When NpCs2Br6 (space group Fm-3m, cubic) is calculated with r2SCAN, the magnetic moment is 0.33 μB/atom. We ran r2SCAN on a (100)-oriented Fe4ZrSi2 surface (space group P42/mnm, tetragonal) (6.8 Å slab) and found that its magnetic moment is 1.56 μB/atom. We ran r2SCAN on the (10-10) surface of MnNi3Zn2 (space group P-3m1) (3.5 Å film) and found that its magnetic moment is 0.83 μB/atom. We ran HSE06 on CoAgCuCa2O2S2 (space group I-4m2, tetragonal) and found that its magnetic moment is 0.33 μB/atom. We ran r2SCAN on NiFeZr5Hf (space group Fmm2, orthorhombic) and found that its magnetic moment is 0.14 μB/atom. When NiCu3Co (space group Cm, monoclinic) is calculated with PBEsol, the magnetic moment is 0.40 μB/atom. When PtNi8 (space group I4/mmm) is calculated with HSE06, the magnetic moment is 0.80 μB/atom. We ran PBEsol on a film, in (010) orientation, of NiIrO4 (thickness ≈ 12 Å, indexed as {110} in the underlying tetragonal cell) and found that its magnetic moment is 0.16 μB/atom.